rhombohedral O6RhSr3Y (R-3c) was studied in r²SCAN, where its mean linear thermal expansion (1000 K) equals 12.8 ppm/K. monoclinic AlIn3N4 (Cm) was studied in r²SCAN, where its mean linear thermal expansion (1300 K) equals 6.0 ppm/K. monoclinic BiO3Sr was studied in r²SCAN, where its mean linear thermal expansion (1000 K) equals 12.3 ppm/K. 2H-MoS2 (P63/mmc) was studied in r²SCAN+rVV10, where its mean linear thermal expansion (100 K) equals 3.6 ppm/K, its mean linear thermal expansion (200 K) equals 5.8 ppm/K, its mean linear thermal expansion (300 K) equals 6.7 ppm/K, its mean linear thermal expansion (400 K) equals 7.1 ppm/K, its mean linear thermal expansion (500 K) equals 7.3 ppm/K and its mean linear thermal expansion (700 K) equals 7.5 ppm/K. Experimentally, it has a linear thermal expansion coefficient of 5.84 10⁻⁶/K (hexagonal, polycrystal, 300 to 810 K, pellet, 95% dense).